First-principles data

At the r2SCAN meta-GGA level, InAl4Sb2As3 (space group No. 119) shows a m_e* of 0.16 m₀.

According to SevenNet-0 (machine-learned potential), MgSc2SnO6 (space group No. 187) has a volume per atom of 12.4 Å^3/atom.